Simulation summary

Formula & Space group & System & Method & Voigt–Reuss–Hill shear modulus [GPa] & Hill-averaged Young's modulus [GPa] & Poisson's ratio ν_H in the Hill approximation & Polycrystalline longitudinal sound velocity [km s⁻¹] & Transverse acoustic velocity v_T in polycrystalline form [km s⁻¹] & Elastic-constant Debye temperature T_D [K] \\
\hline
ordered Hf0.5Ti0.5Pd3 & P4/mmm & 1 + 1 superlattice & PET-OMat-S (machine-learned potential) & 82.02 & 213.1 & 0.299 & 4.984 & 2.670 & 355.3 \\